First-principles data

We ran evGW0@r2SCAN on Li2BaPH (Cmcm) and found that its theoretical smallest direct gap is 2.366 eV.